With MACE-MPA-0 (machine-learned potential), we obtain for rhombohedral InFeB₂O₆ (R3̄) ([112̄0] axis strained uniaxially by +2%) (remark: not the ground state; without LO-TO splitting) a highest phonon wavenumber at q = 0 (without LO–TO splitting) of 1130 1/cm.
With DFT (PBEsol), we obtain for KBaSeI (P4/mmm) (remark: without LO-TO splitting) a highest phonon wavenumber at q = 0 (without LO–TO splitting) of 152 1/cm.
Calculations on tetragonal CuHg₂GaSe₄ (I4̄) with DFT (PBEsol) (remark: without LO-TO splitting) yield a highest phonon wavenumber at q = 0 (without LO–TO splitting) of 238 1/cm.
With HSE06 hybrid DFT, we obtain for rhombohedral BaLa₂Fe (R3m) (remark: without LO-TO splitting) a highest phonon wavenumber at q = 0 (without LO–TO splitting) of 121 1/cm.